{"formula": "oxygen substituted for nitrogen at the (11-21) twin boundary in WC-structured TaN", "case": "one solute atom per 0.66 nm²", "xc": "RPBE", "remark": "not checked against measurements", "solute binding energy at the most stable site relative to a substitutional site in bulk TaN, negative if bound [eV]": -0.62}